| Formula | Symmetry | Method | Remark | Formation enthalpy [eV/atom] |
|---|---|---|---|---|
| Mg4RbSb3 | P4/mmm, no. 123 | PET-MAD-S 1.6+D3(BJ) (machine-learned potential) | - | -0.63 |
| Pt3CaB2 | P6/mmm, no. 191 | HSE06 hybrid DFT | doubtful: it includes the strain energy of another functional's geometry | -0.63 |
| PtPdSi | P4/nmm | DFT (PBEsol) | - | -0.64 |
| In2ZnLaMg | I4mm, no. 107 | HSE06 hybrid DFT | - | -0.41 |
| Pd3PtPb4 | Pm | GAM | doubtful: it includes the strain energy of another functional's geometry | -0.03 |
| TiVGe4 | C2/m, no. 12 | DFT (PBEsol) | - | -0.29 |
| Ag3Li | Pm-3m, no. 221 | OFR2 | - | -0.11 |
| RhZrMg | P4/nmm, no. 129 | DFT (PBEsol) | - | -0.52 |